[optB88-vdW//rev-vdW-DF2] Al(CH3CH(CH2)CH3)2Cp adsorbed on Al-terminated θ-CuAl2(001) (remark: the same calculation in rev-vdW-DF2 missed its lab check on binding energies): free energy of adsorption with harmonic vibrational contributions at 200 °C and 10 Pa = 0.06 eV, free energy of adsorption with harmonic vibrational contributions at 300 °C and 10 Pa = 0.37 eV, free energy of adsorption with harmonic vibrational contributions at 400 °C and 10 Pa = 0.69 eV
[DFT (LDA)] Hf0.25Zr0.75O2 (Pca2₁) doped with Ce at 6.25% of the cation sublattice, stress-free, one quasi-random Zr23Hf7Ce2O64 cell, uniform polarization reversal with oxygen crossing the cation planes, through Pbcm (remark: not checked against measurements): transition-state energy for polarization switching, relative to the initial polar state = 138.1 meV per formula unit, energy of the switched state referenced to the as-built state, dopants staying on the same sites = -0.4 meV per formula unit, ½ΔP on switching, c-axis component = 68.3 μC/cm²
[hybrid DFT (HSE06)] O_i in a-In-Ga-Zn-O (In:Ga:Zn = 1:3:6), at a site where it rests at charge 0 as a peroxide ion, with O bonded to Zn at 1.96 Å, Zn at 1.98 Å, and O bonded to Zn at 2.01 Å, Zn at 2.07 Å (remark: a learned potential made the glass; not checked against measurements, and a related check on crystals missed; a single hole may be bound too weakly; one site in one model; includes a lasting rearrangement of the glass): (−1/0) CTL below the CBM = 0.80 eV, (−1/0) CTL above the VBM = 1.92 eV
[r2SCAN+rVV10] dysprosium-doped wurtzite GaN (25% of cation sites), stress-free, one quasi-random Ga36Dy12N48 cell, uniform polarization reversal through the layered hexagonal structure: average anion displacement during polarization switching, measured against the cations = 1.211 Å, effective charge of an anion over its travel = -3.00 e
[RPBE//rev-vdW-DF2] surface reaction CH3CCH_ads → CH3CC_ads + H_ads on single-crystal Rh(111) (remark: not checked against measurements): reaction energy for separately adsorbed reactants and products = 0.37 eV
[r2SCAN on r2SCAN+rVV10 geometries] α-cristobalite SiO2(101) with 4.9 single silanols per nm², N atom (in C6H16HfN2; bonded to 2 C and Hf; one of 2 alike) of the adsorbed product of the step O-Hf(NEtMe)3* + H → O-Hf(NEtMe)2* + HNEtMe (earlier: Hf(NEtMe)4 binds at O-H and loses NEtMe as HNEtMe), coverage 0.61 per nm² (remark: the product may have lower forms): net Bader charge of the nitrogen atom in the ground state = -1.31 e, Bader charge on core-ionised N, counting the hole's positive charge = -1.20 e, gain in QTAIM electron population of the adsorbate due to the core hole (exaggerates the charge transfer) = 0.16, range (max − min) of N 1s shifts over like atoms in the initial-state approximation = 0.28 eV
[DD-r2SCAN] monoclinic hafnia, oxygen self-interstitial (O_i), net spin 0 μB at charge +2 and 1 μB at charge +1 (remark: a lower electronic state was found; such values missed their lab check): vertical transition energy for radiative electron capture, initial charge state +2 = 1.28 eV
[optB88-vdW//r2SCAN+rVV10] AlN(0001) with a mixed 3:1 NH2:NH3 termination, one group on every top Al atom, dicarbonyl(cyclopentadienyl)(ethyl)ruthenium adsorbed, 1.00 nm² cell (remark: not checked against measurements; the polar slab has an unscreened field): molecular adsorption energy, E(surface + molecule) − E(surface) − E(molecule) = -0.75 eV